Ta7B2 (tantalum boride) [Pmmn, #59]; DFT (r2SCAN); density 15.80 g/cm³; energy above competing phases 26 meV/atom; cohesive energy 7.95 eV/atom
AlTiTaO6 (aluminum titanium tantalum oxide) [P21212, #18]; DFT (r2SCAN); density 6.44 g/cm³; energy above competing phases 8 meV/atom; cohesive energy 6.92 eV/atom